First-principles data

scheelite-type yttrium arsenate [#88]; r²SCAN; electron density-of-states effective mass: 0.53 mₑ; lightest principal electron mass: 0.51 mₑ; electron effective mass in the heaviest direction: 0.59 mₑ; CB to CB+1 separation ΔE at the CBM k-point: 1.41 eV; valence-band DOS effective mass: 7.86 mₑ; minimum eigenvalue of the hole effective-mass tensor: 2.95 mₑ
LiBiTe2 [R-3m]; r²SCAN; electron density-of-states effective mass: 0.442 mₑ; lightest principal electron mass: 0.19 mₑ; electron effective mass in the heaviest direction: 0.58 mₑ; CB to CB+1 separation ΔE at the CBM k-point: 0.47 eV; valence-band DOS effective mass: 2.259 mₑ; minimum eigenvalue of the hole effective-mass tensor: 0.569 mₑ
cubic Ac2ZnGeO6 [#225]; r²SCAN; electron density-of-states effective mass: 0.29 mₑ; lightest principal electron mass: 0.30 mₑ; electron effective mass in the heaviest direction: 0.30 mₑ; CB to CB+1 separation ΔE at the CBM k-point: 0.80 eV; valence-band DOS effective mass: 7.13 mₑ; minimum eigenvalue of the hole effective-mass tensor: 1.17 mₑ
monoclinic BaSb2O4 [#12]; r²SCAN; electron density-of-states effective mass: 1.80 mₑ; lightest principal electron mass: 0.73 mₑ; electron effective mass in the heaviest direction: 4.12 mₑ; CB to CB+1 separation ΔE at the CBM k-point: 0.45 eV; valence-band DOS effective mass: 6.17 mₑ; minimum eigenvalue of the hole effective-mass tensor: 0.60 mₑ